DFT results

[r2SCAN + T-matrix and Boltzmann transport] 4H-SiC (space group P63mc), Mg on C's site, 4H polytype, quasi-cubic (k) C site, neutral, Mg relaxed off the site, like an interstitial beside a vacancy, 1e20 defects/cm³, averaged over directions (remark: this method missed its lab check): lattice thermal conductivity (LTC) at T = 200 K = 284 W/(m K), lattice thermal conductivity (LTC) at T = 400 K = 120 W/(m K), lattice thermal conductivity (LTC) at T = 600 K = 82.5 W/(m K)
[HSE06 (partly with r2SCAN force constants) + T-matrix and Boltzmann transport] diamond (carbon), iron interstitial (Fe_i), neutral defect with 2 unpaired electrons, concentration 1 × 10²⁰ cm⁻³ (remark: the same calculation in r2SCAN missed its lab check; leaves out scattering by the defect's spin or reorientation; from a small supercell, whose images affect the defect strongly): lattice thermal conductivity (LTC) at T = 200 K = 732 W/(m K), lattice thermal conductivity (LTC) at T = 400 K = 359 W/(m K), lattice thermal conductivity (LTC) at T = 600 K = 325 W/(m K)
[HSE06 (partly with r2SCAN force constants) + T-matrix and Boltzmann transport] sapphire (aluminum oxide), iridium incorporated on the aluminum sublattice (IrAl), uncharged defects at 1E20/cm3, mean over crystal directions (remark: the same calculation in r2SCAN missed its lab check): lattice thermal conductivity (LTC) at T = 200 K = 37.2 W/(m K), lattice thermal conductivity (LTC) at T = 400 K = 19.0 W/(m K), lattice thermal conductivity (LTC) at T = 600 K = 13.4 W/(m K)
[PBEsol (partly with r2SCAN force constants) + T-matrix and Boltzmann transport] wurtzite ZnO (space group P63mc), vacancy on Zn's site, charge -2, no free-carrier scattering, 1e20 defects/cm³, averaged over directions (remark: the same calculation in r2SCAN missed its lab check on dopants that give free carriers; the defect's scattering is probably a little low; a lower structure may have been missed; this charge state may not be the stable one; rough, as an atom is too loosely held to be harmonic): lattice thermal conductivity (LTC) at T = 200 K = 28.5 W/(m K), lattice thermal conductivity (LTC) at T = 400 K = 17.2 W/(m K), lattice thermal conductivity (LTC) at T = 600 K = 12.2 W/(m K)